According to transition-state theory on r2SCAN+rVV10, the reaction Zn-O + H2 → Zn-H + H-O of one molecule with one Zn-O bond in amorphous-phase InGaZnO4 (at one 2.05 Å bond picked for a low transition state, with the attacked Zn bonded to 4 O, and the leaving O to 2 Ga and 2 Zn at angles of 99°, 113° and 126° to the bond) (remark: not checked against measurements; a learned potential made the glass; other bonds change too; the search is unsure in glasses with a metal; reducing the cations instead may be far more favourable; no tunnelling or back reaction) has a log10 of the rate constant in s⁻¹ (once the molecule is beside the bond, 400 °C) of 5.4, a log10 of the rate per bond in s⁻¹ (in equilibrium with the gas at 1 bar, 400 °C) of 0.1, a log10 of the rate constant in s⁻¹ (once the molecule is beside the bond, 900 °C) of 8.1 and a log10 of the rate per bond in s⁻¹ (in equilibrium with the gas at 1 bar, 900 °C) of 2.9. At the r2SCAN+rVV10 + harmonic transition-state theory on rescaled rev-vdW-DF2 geometries and vibrations level, inward migration of nitrogen at the stepped (321) surface of molybdenum (the most weakly bound atom of an adsorbed layer of 5.4 N atoms/nm² (3 per cell), with the others left on the surface, from its most stable site up to 2.15 Å deep to that 2.15 to 4.3 Å deep) (remark: not checked against measurements) shows a log10 of the rate constant in s⁻¹ (200 °C) of -5.5, a log10 of the rate constant in s⁻¹ (300 °C) of -2.2 and a log10 of the rate constant in s⁻¹ (400 °C) of 0.0.